First-principles data

Within r2SCAN, ordered In₀.₇₅Ga₀.₂₅As₀.₂₅Sb₀.₇₅ [Cm] is found to have a V/N of 32.0 Å³/atom.

an Y₂Cu₆Al(10-10) slab [P-3m1] (13.9 Å film) was studied in SOGGA, where its work function φ equals 3.14 eV.

Y₂CuSe [Cmcm] was studied in PBEsol, where its formation energy from the elements equals -1.06 eV per atom.

A neutral Ag-on-Te antisite in Pd4Ag3Te [I4/mmm] (32-atom cell, from the pure elements) was studied in PET-OMat-S (machine-learned potential), where its defect formation energy equals 0.51 eV.

Within LDA (VWN), AlB2-type YB2 [P6/mmm] is found to have an electronic density of states near the Fermi level (within about 0.4 eV) of 0.345 states/eV per atom.

Within HSE06, a neutral barium self-interstitial in BaFeO₆I [P312] (27-atom cell, from the pure elements) (remark: not the ground state; doubtful: it includes the strain energy of another functional's geometry) is found to have a defect formation energy of -1.73 eV.

Within r2SCAN, the neutral gold vacancy in Pd₉Ni₂Au [P4/mmm] (48-atom cell) is found to have an electronic density of states near the Fermi level (within about 0.4 eV) of 1.163 states/eV per atom, a spin polarisation near the Fermi level of -49.96 %, a cell spin magnetic moment of 20.39 Bohr magnetons and a largest local magnetic moment (spin contribution) of 1.117 Bohr magnetons.

Within AM05, copper at the hafnium position in OII-HfO₂ (1 in 16) (remark: doubtful: the moment doesn't fit the electron count, so bands are partly filled on this k-mesh) is found to have a cell spin magnetic moment of 2.691 Bohr magnetons and a largest local magnetic moment (spin contribution) of 0.744 Bohr magnetons.

Yttrium at the tellurium position (site 3 of 3) in alpha-As₂Te₃ (1 in 18) was studied in TASK, where its computed widest DOS gap near the Fermi level E_F equals 0.740 eV and its computed gap between the highest occupied and lowest unoccupied levels equals 0.000 eV. Measurements on undoped As2Te3 (C2/m) find a band gap of 1.0 eV (298 K).

Within r²SCAN+rVV10, titanium at the tantalum position in TaWCo₉Cu [R3m] (1 in 4) (remark: doubtful) is found to have an electronic density of states near the Fermi level (within about 0.4 eV) of 0.761 states/eV per atom, a spin polarisation near the Fermi level of -62.11 %, a cell spin magnetic moment of 39.73 Bohr magnetons and a largest local magnetic moment (spin contribution) of 1.680 Bohr magnetons.

The (010) surface of BiNbO4 [C2/c] (5.6 Å film) was studied in MS1 (remark: doubtful: it includes the strain energy of another functional's geometry), where its surface energy γ equals 0.71 J m-2.

Within HSE06, a neutral Ni vacancy in Ni2Cu5Al [Pbam] (32-atom cell) is found to have an electronic density of states near the Fermi level (within about 0.4 eV) of 0.254 states/eV per atom.